PET-MAD-S 1.6 (machine-learned potential) run on ScInN2 (P-3m1) finished: incompressibility = 195 GPa
r2SCAN+D3(BJ) run on wurtzite CdTe (P6_3mc) finished: incompressibility = 42 GPa [measured: CdTe (zincblende, F-43m): bulk modulus 42.4 GPa]
MACE-MPA-0 (machine-learned potential) run on VTa2C3 (vanadium tantalum carbide) (P-3m1) finished: incompressibility = 328 GPa
PET-OMat-S (machine-learned potential) run on Ru2CoPdSi8 (ruthenium cobalt palladium silicide) (P2/m) finished: incompressibility = 153 GPa
DFT (PBEsol) run on CuAu-ordered GaAlAs2 finished: incompressibility = 71 GPa
DFT-LDA run on SnS (tin sulfide) (Fm-3m), at the lattice parameters of PbS finished: incompressibility = 48 GPa [measured: unstrained SnS (alpha): bulk modulus 36.6 GPa]
EAM (force field) run on L12 Pt3Fe (Pm-3m) (remark: not the ground state) finished: incompressibility = 275 GPa
MACE-MPA-0 (machine-learned potential) run on Li-Au-Cd-Sn compound Li4Au2CdSn (R3m) finished: incompressibility = 52 GPa
PET-OMAD-S (machine-learned potential) run on TlCl (thallium chloride) (Fm-3m) finished: incompressibility = 23 GPa [measured: TlCl (cubic, Pm-3m): bulk modulus 23.6 GPa (single crystal, 293 K, from single-crystal elastic constants)]
PET-OMat-S (machine-learned potential) run on Fe-Co-Pt-Ni compound FeCoPtNi5 (P4/mmm) finished: incompressibility = 181 GPa
MACE-MPA-0 (machine-learned potential) run on Si5Ge3Sn2 (R3m) finished: incompressibility = 71 GPa
MACE-MPA-0 (machine-learned potential) run on TiSiO4 (Cmmm) finished: incompressibility = 249 GPa